We ran DFT-PBEsol on Cr8Mo (I4/mmm) and found that its bulk modulus is 279 GPa.
We ran PET-OMAD-S (machine-learned potential) on In3Rh2Sc3 (P-62m) and found that its bulk modulus is 98 GPa.
We ran DFT-PBEsol on ordered Ta0.5Nb0.5P (Pc) and found that its bulk modulus is 212 GPa.
When ZrV3Mo2N6 (P3m1) is calculated with hybrid DFT (HSE06), the bulk modulus is 348 GPa.
When C4Hf5N (I4/m) is calculated with PET-OMat-S (machine-learned potential), the bulk modulus is 242 GPa.
We ran hybrid DFT (HSE06) on LaO8ScV2 (I-4m2) and found that its bulk modulus is 129 GPa.
When AgRu5Y6 (Immm) is calculated with PET-MAD-S 1.6 (machine-learned potential), the bulk modulus is 105 GPa.
When CsI3K2 (I4/mmm) is calculated with DFT-PBEsol, the bulk modulus is 11 GPa.
We ran PET-MAD-S 1.6 (machine-learned potential) on AgCu2La8 (C2/m) and found that its bulk modulus is 32 GPa.
We ran DFT-PBEsol on Al3B2P5 (Imm2) and found that its bulk modulus is 105 GPa.
We ran rVV10 on Mo4S2TeSe5 (Pm) and found that its bulk modulus is 49 GPa.
We ran SevenNet-0 (machine-learned potential) on AuAg4Zn4 (I4/mmm) and found that its bulk modulus is 89 GPa.